When Mn2IrAu in P4/nmm is calculated with r2SCAN (remark: with spin-orbit coupling), the energy above competing phases is 52 meV/atom.
We ran r2SCAN on IrBi₂O₆ in P4₂/mnm, tetragonal and found that its flatness of the equilibrium shape is 1, its share of the equilibrium shape on its main form of face is 51 % and its mean surface energy of the equilibrium shape is 0.51 J/m².
When Sb on Te's site in MgZn2Te2Se in P3m1 is calculated with r2SCAN, against HSE06's band edges, the defect's acceptor level, above the valence-band top is 0.63 eV, the defect's deepest level, from the nearer band edge is 0.63 eV, the peak energy of the acceptor's emission is 1.41 eV and the defect's classical barrier to capture is 1.63 eV.
When the Cᵢ defect in CdNi₄Zr in F-43m, cubic is calculated with r2SCAN, the binding energy of one added C atom is -2.27 eV, the volume that one added C atom takes up is 11.9 Å³ and the change of the cell's net moment with one C atom added is 0.00 μB.
We ran HSE06 on CrB₆O₁₂ in R-3, rhombohedral and found that its computed least direct gap is 2.49 eV.
When ZrPb in Cmcm is calculated with r2SCAN, the density is 10.16 g/cm³, the energy above competing phases is 146 meV/atom, the cohesive energy is 4.45 eV/atom and the states at Fermi level is 0.30 per eV per atom.
When a neutral O vacancy in AcTiO3 in I4/mcm is calculated with r2SCAN, the change of the net moment by a vacancy is 0.00 μB.
When Na23Ag(CN2)12 in Cm is calculated with r2SCAN, the bulk modulus is 48 GPa.
We ran HSE06 with spin-orbit coupling on MgBi₄O₈ in P-1, triclinic and found that its computed band gap is 1.7 eV.
We ran r2SCAN on interstitial Cu in Mo7TeO24 in P1 and found that its change of the cell's net moment with one Cu atom added is 1 μB.
We ran r2SCAN on W₂VC₃ in P6₃/mmc, hexagonal and found that its density is 12.71 g/cm³, its energy above competing phases is 75 meV/atom, its cohesive energy is 7.49 eV/atom and its states at Fermi level is 0.30 per eV per atom.
We ran HSEsol on Ga₁₆Cu₁₅KTe₃₂ in P-4, tetragonal and found that its density is 5.89 g/cm³ and its energy above competing phases is 27 meV/atom.
When Co5Pt4 in C2/m is calculated with r2SCAN, the net moment is 1.2 μB/atom.
We ran PBEsol on WScBaKO₆(311) in F-43m, cubic (remark: may be polar) and found that its surface energy is 1.2 J/m2.
We ran r2SCAN on the (010) surface of Mn4GeP in Pnma and found that its work function is 4.0 eV.
We ran r2SCAN on the (102) surface of Ag48HgS23 in Amm2 (remark: perhaps lowered by a distortion) and found that its surface energy is 0.5 J/m2.